DFT results

Task: estimate the r2SCAN result for copper at an interstitial site (Cu_{i}) in tetragonal Cr4 Gd4 O20 Si1 (I41/amd, No. 141).
Answer: volume change on inserting one Cu atom -1.8 Å3 and change in total cell magnetisation on addition of one copper atom 1 μB

Task: estimate the r2SCAN result for interstitial Cu in GaAl2CrVSiO12 (P-1).
Answer: volume change on inserting one Cu atom 2.1 Å3 and change in total cell magnetisation on addition of one copper atom 1 μB

Q: What does r²SCAN+rVV10 give for copper at an interstitial site (Cu_{i}) in rhombohedral Hf3 Li2 Te7 (R3, No. 146)?
A: The volume change on inserting one Cu atom is -8.1 Å3 and the change in total cell magnetisation on addition of one copper atom is 0.00 μB.

Q: What does r²SCAN+rVV10 give for interstitial Cu in HgZn2Te3 (Cc)?
A: The volume change on inserting one Cu atom is 18.8 Å3 and the change in total cell magnetisation on addition of one copper atom is 0.00 μB.

Task: estimate the r²SCAN+rVV10 result for copper at an interstitial site (Cu_{i}) in monoclinic Cd3 Se1 Te2 (Cc, No. 9) (remark: in a cell of 12 atoms).
Answer: volume change on inserting one Cu atom 14.9 Å3

Q: What does r²SCAN+rVV10 give for copper at an interstitial site (Cu_{i}) in tetragonal Hg5 Li10 Pb1 Sn4 Te20 (I-4, No. 82) (remark: with one Li atom pushed out of its site)?
A: The volume change on inserting one Cu atom is 5.3 Å3.

Task: estimate the r2SCAN result for copper at an interstitial site (Cu_{i}) in monoclinic Al14 Ca11 O32 (C2, No. 5).
Answer: volume change on inserting one Cu atom 0.5 Å3 and change in total cell magnetisation on addition of one copper atom 0.93 μB

Task: estimate the r2SCAN result for copper at an interstitial site (Cu_{i}) in Pb2Gd2O7 pyrochlore.
Answer: volume change on inserting one Cu atom 14.4 Å3 and change in total cell magnetisation on addition of one copper atom 0.01 μB

Q: What does r²SCAN+rVV10 give for copper at an interstitial site (Cu_{i}) in tetragonal Ge1 Hg1 Li2 Te4 (I-42m, No. 121) (remark: with one Li atom pushed out of its site)?
A: The volume change on inserting one Cu atom is 2.9 Å3.